Calculated properties

Formula & Space group & Case & Functional & Result \\
\hline
La$_{4}$N$_{2}$Te$_{3}$ & Pnnm, #58 & - & GGA-PBE & min. optical phonon freq. at Γ (imag. as negative) 29.45 cm^-1 \\
Si$_{2}$GeN$_{4}$ & P1, #1 & ε_[010] = +1%, uniaxial & GGA-PBEsol & min. optical phonon freq. at Γ (imag. as negative) 143.7 cm^-1; mean clamped-ion dielectric constant 4.608; static refractive index n(0) averaged over directions 2.147 \\